{"compound": "LiSn(110) surface", "space_group": "#10", "system": "10.8 Å slab", "method": "PBE", "mean distance to the closest neighbouring atom [angstrom]": 2.972, "slab thickness between the outermost nuclei [angstrom]": 9.321, "shortest nearest-neighbor distance [angstrom]": 2.915}
{"compound": "Lu2Pd2In", "space_group": "P4/mbm", "system": "(100) surface, 11.3 Å film", "method": "PBEsol", "mean distance to the closest neighbouring atom [angstrom]": 2.795, "slab thickness between the outermost nuclei [angstrom]": 9.850, "shortest nearest-neighbor distance [angstrom]": 2.728}
{"compound": "CoPd₂Ni(110) surface", "space_group": "#47", "system": "8.5 Å slab", "method": "PBEsol", "mean distance to the closest neighbouring atom [angstrom]": 2.497, "slab thickness between the outermost nuclei [angstrom]": 6.526, "shortest nearest-neighbor distance [angstrom]": 2.392}
{"compound": "RhPt(101̄0) surface", "space_group": "#166", "system": "4.7 Å slab", "method": "PBEsol", "mean distance to the closest neighbouring atom [angstrom]": 2.565, "slab thickness between the outermost nuclei [angstrom]": 4.171, "shortest nearest-neighbor distance [angstrom]": 2.528}
{"compound": "Co₂Ni₂Cu", "system": "(001)-oriented slab, approximately 12 Å thick, indexed in the ordered unit cell, with Ir on the outermost Co sites", "method": "PBEsol", "mean distance to the closest neighbouring atom [angstrom]": 2.442, "vertical distance between the top and bottom atoms [angstrom]": 11.39, "substituent–host nearest-neighbor distance in the film [angstrom]": 2.470}
{"compound": "PbSnS2", "space_group": "Pmc21", "system": "(110) surface, 8.9 Å film", "method": "PBE", "mean distance to the closest neighbouring atom [angstrom]": 2.646, "slab thickness between the outermost nuclei [angstrom]": 7.930, "shortest nearest-neighbor distance [angstrom]": 2.528}
{"compound": "InAlAsSb(112̄0) surface", "space_group": "#160", "system": "7.8 Å slab", "method": "PBEsol", "mean distance to the closest neighbouring atom [angstrom]": 2.644, "slab thickness between the outermost nuclei [angstrom]": 6.152, "shortest nearest-neighbor distance [angstrom]": 2.457}
{"compound": "MoRu(112̄0) surface", "space_group": "#187", "system": "6.9 Å slab", "method": "PBEsol", "mean distance to the closest neighbouring atom [angstrom]": 2.582, "slab thickness between the outermost nuclei [angstrom]": 5.286, "shortest nearest-neighbor distance [angstrom]": 2.555}
{"compound": "W₄Te₅Se₃", "system": "atomically thin sheet", "method": "PBEsol", "mean distance to the closest neighbouring atom [angstrom]": 2.604, "vertical distance between the top and bottom atoms [angstrom]": 3.764, "cell parameter a [angstrom]": 6.817, "b lattice parameter [angstrom]": 11.78, "Te–neighbour distance averaged over the 3 closest atoms [angstrom]": 2.712, "Se–neighbour distance averaged over the 3 closest atoms [angstrom]": 2.531}
{"compound": "CoAgCu", "space_group": "P3m1", "system": "(11-20) surface, 6.6 Å film", "method": "PBEsol", "remark": "not the ground state", "mean distance to the closest neighbouring atom [angstrom]": 2.442, "slab thickness between the outermost nuclei [angstrom]": 5.717, "shortest nearest-neighbor distance [angstrom]": 2.224}
{"compound": "NbAs(100) surface", "space_group": "#109", "system": "5.2 Å slab", "method": "PBEsol", "mean distance to the closest neighbouring atom [angstrom]": 2.556, "slab thickness between the outermost nuclei [angstrom]": 3.677, "shortest nearest-neighbor distance [angstrom]": 2.450}
{"compound": "CoNiSi2", "space_group": "P21", "system": "(100) surface, 4.4 Å film", "method": "PBEsol", "mean distance to the closest neighbouring atom [angstrom]": 2.265, "slab thickness between the outermost nuclei [angstrom]": 2.807, "shortest nearest-neighbor distance [angstrom]": 2.246}
{"compound": "La₂Co₂O₃Se₂(100) surface", "space_group": "#139", "system": "4.0 Å slab", "method": "PBEsol", "remark": "not the ground state", "mean distance to the closest neighbouring atom [angstrom]": 2.234, "slab thickness between the outermost nuclei [angstrom]": 4.146, "shortest nearest-neighbor distance [angstrom]": 2.038}
{"compound": "RuNiGeSi", "space_group": "P21", "system": "(001) surface, 4.7 Å film", "method": "PBEsol", "mean distance to the closest neighbouring atom [angstrom]": 2.307, "slab thickness between the outermost nuclei [angstrom]": 3.632, "shortest nearest-neighbor distance [angstrom]": 2.245}
{"compound": "baddeleyite-type HfO₂(001) surface", "system": "10.3 Å slab", "method": "PBEsol", "mean distance to the closest neighbouring atom [angstrom]": 2.004, "slab thickness between the outermost nuclei [angstrom]": 9.897, "shortest nearest-neighbor distance [angstrom]": 1.944}
{"compound": "wurtzite CdTe(101̄0) surface", "space_group": "#186", "system": "8.1 Å slab", "method": "PBE", "mean distance to the closest neighbouring atom [angstrom]": 2.795, "slab thickness between the outermost nuclei [angstrom]": 5.980, "shortest nearest-neighbor distance [angstrom]": 2.749}
{"compound": "YVAl6", "space_group": "I4mm", "system": "(100) surface, 8.0 Å film", "method": "PBEsol", "mean distance to the closest neighbouring atom [angstrom]": 2.695, "slab thickness between the outermost nuclei [angstrom]": 7.074, "shortest nearest-neighbor distance [angstrom]": 2.573}
{"compound": "Co₂GeSi(100) surface", "space_group": "#4", "system": "18.1 Å slab", "method": "PBE", "mean distance to the closest neighbouring atom [angstrom]": 2.342, "slab thickness between the outermost nuclei [angstrom]": 16.87, "shortest nearest-neighbor distance [angstrom]": 2.287}
{"compound": "CdSnSb₂(112̄0) surface", "space_group": "#160", "system": "9.3 Å slab", "method": "PBEsol", "mean distance to the closest neighbouring atom [angstrom]": 2.775, "slab thickness between the outermost nuclei [angstrom]": 8.027, "shortest nearest-neighbor distance [angstrom]": 2.729}
{"compound": "NiTi", "space_group": "P21/m", "system": "(010) surface, 6.0 Å film", "method": "PBEsol", "mean distance to the closest neighbouring atom [angstrom]": 2.426, "slab thickness between the outermost nuclei [angstrom]": 3.820, "shortest nearest-neighbor distance [angstrom]": 2.418}
{"compound": "Nb", "system": "(001)-oriented slab, thickness ≈ 10 Å, Ag substituted for the outermost Nb", "method": "PBEsol", "mean distance to the closest neighbouring atom [angstrom]": 2.827, "vertical distance between the top and bottom atoms [angstrom]": 8.170, "substituent–host nearest-neighbor distance in the film [angstrom]": 2.865}
{"compound": "RuCoNiCu", "space_group": "I-4m2", "system": "(100) surface, 5.3 Å film", "method": "PBEsol", "mean distance to the closest neighbouring atom [angstrom]": 2.447, "slab thickness between the outermost nuclei [angstrom]": 3.636, "shortest nearest-neighbor distance [angstrom]": 2.406}
{"compound": "Co2AlSi2", "space_group": "P-3m1", "system": "(10-10) surface, 10.2 Å film", "method": "PBE", "mean distance to the closest neighbouring atom [angstrom]": 2.286, "slab thickness between the outermost nuclei [angstrom]": 8.984, "shortest nearest-neighbor distance [angstrom]": 2.265}
{"compound": "AlB2-type ZrB₂(112̄0) surface", "system": "6.3 Å slab", "method": "LDA", "mean distance to the closest neighbouring atom [angstrom]": 1.973, "slab thickness between the outermost nuclei [angstrom]": 4.861, "shortest nearest-neighbor distance [angstrom]": 1.715}
{"compound": "Ta2AsP", "space_group": "Imm2", "system": "(010) surface, 3.4 Å film", "method": "PBE", "mean distance to the closest neighbouring atom [angstrom]": 2.462, "slab thickness between the outermost nuclei [angstrom]": 4.804, "shortest nearest-neighbor distance [angstrom]": 2.424}
{"compound": "WMoGe₂Si₂(010) surface", "space_group": "#38", "system": "7.0 Å slab", "method": "PBE", "mean distance to the closest neighbouring atom [angstrom]": 2.558, "slab thickness between the outermost nuclei [angstrom]": 5.034, "shortest nearest-neighbor distance [angstrom]": 2.515}
{"compound": "monoclinic AlGaO₃(100) surface", "system": "5.9 Å slab", "method": "PBEsol", "mean distance to the closest neighbouring atom [angstrom]": 1.812, "slab thickness between the outermost nuclei [angstrom]": 3.976, "shortest nearest-neighbor distance [angstrom]": 1.777}
{"compound": "BiSbTe₃", "space_group": "#160", "system": "atomically thin sheet, 1L", "method": "PBE+D3(BJ)", "mean distance to the closest neighbouring atom [angstrom]": 3.051, "vertical distance between the top and bottom atoms [angstrom]": 7.499, "cell parameter a [angstrom]": 4.293}
{"compound": "SrAg₂AlSb(100) surface", "space_group": "#107", "system": "8.9 Å slab", "method": "LDA", "mean distance to the closest neighbouring atom [angstrom]": 2.687, "slab thickness between the outermost nuclei [angstrom]": 7.061, "shortest nearest-neighbor distance [angstrom]": 2.497}
{"compound": "VS₂(100) surface", "space_group": "#136", "system": "11.3 Å slab", "method": "PBEsol", "mean distance to the closest neighbouring atom [angstrom]": 2.237, "slab thickness between the outermost nuclei [angstrom]": 11.03, "shortest nearest-neighbor distance [angstrom]": 2.189}
{"compound": "LiFeP(100) surface", "space_group": "#129", "system": "5.5 Å slab", "method": "PBEsol", "remark": "doubtful", "mean distance to the closest neighbouring atom [angstrom]": 2.290, "slab thickness between the outermost nuclei [angstrom]": 3.704, "shortest nearest-neighbor distance [angstrom]": 2.128}
{"compound": "LiCdPtSn(110) surface", "space_group": "#216", "system": "6.9 Å slab", "method": "r2SCAN", "mean distance to the closest neighbouring atom [angstrom]": 2.789, "slab thickness between the outermost nuclei [angstrom]": 5.422, "shortest nearest-neighbor distance [angstrom]": 2.725}